[DFT (PBEsol)] α-cristobalite SiO2(101) with a single-silanol density of 4.9 nm⁻², band of the O-H stretch of weakly hydrogen-bonded OH bonded to Si (the higher in wavenumber of 2 such; 2 modes per cell) at the reacting site after the step O-H* + HfCp2Me2 → O-Hf(C5H5)2Me* + CH4, cell area 1.6 nm² (remark: not checked against measurements; the product may have lower forms; rough, from few k-points): IR intensity per cell summed over both in-plane directions = 700 km/mol